Computed values

| Compound | Space group | Case | Method | Remark | Energy of the overall reaction per atom removed [eV] |
|---|---|---|---|---|---|
| F-terminated m-ZrO₂(1̄11) (18.0 F nm⁻²) | - | reaction Zr* + 4 F* + 2 HBr(g) → Zr vacancy + ZrF2Br2(g) + 2 HF(g) at a top Zr atom (originally bonded to 6 F; already out on the surface, 6.4 Å from its lattice site), rebuilt surface, 1.33 nm² simulation cell | rev-vdW-DF2//r²SCAN+rVV10 | r2SCAN+rVV10 missed its lab check on which materials etch; the surface has many rebuilt forms, and lower ones may exist; the surface is metastable, as it has a lower form | 2.46 |
| glassy ZrF₄ | - | reaction Zr* + 4 F* + 2 pyridine(g) → Zr vacancy + ZrF4(py)2(g) (py = pyridine) at a top Zr atom (originally bonded to 6 F), cell area 1.39 nm² | HSE06-D3(BJ)//r²SCAN+rVV10 | not checked against measurements; one site of one small amorphous model | 0.71 |
| fluorinated α-Al₂O₃(0001) with 10.2 F/nm² | - | reaction Al* + 3 F* + 2 iPrOH(g) → Al vacancy + AlF(OiPr)2(g) + 2 HF(g) at a top Al atom (originally bonded to 3 F and 3 O), rebuilt surface, 1.37 nm² simulation cell | ωB97M-V//r²SCAN+rVV10 | r2SCAN+rVV10 missed its lab check on which materials etch; the surface has many rebuilt forms, and lower ones may exist | 5.57 |
| SnF₄(s) | I4/mmm | etch reaction SnF4(s) + 3 NH3(g) → SnF(NH2)3(g) + 3 HF(g) | HSE06-D3(BJ)//r²SCAN+rVV10 | only r2SCAN+rVV10 has a lab check's verdict | 2.93 |